Calculated properties

Within r2SCAN ΔSCF on r2SCAN+rVV10 geometries, a surface Ir atom (bonded to 9 Ir, and to C of the adsorbate; 0.1 Å above the adsorbate-free surface's top heavy atom) beside the adsorbed product of the step NMe2* → NMe* + CH3* (earlier: NMe2 is adsorbed alone) on bare Ir(111) (coverage 0.98 per nm²) (remark: its lab check passed, but had no case like this; the product may have lower forms) is found to have an Ir 4f7/2 core-level binding energy relative to E_F (calibrated against one experimental peak) of 60.44 eV, an Ir 4f7/2 BE shift from the substrate signal of -0.37 eV, a ΔBE_initial(Ir 4f7/2) vs. substrate peak of -0.49 eV and a final-state (screening) contribution to the Ir 4f7/2 binding energy shift from the substrate line of 0.12 eV.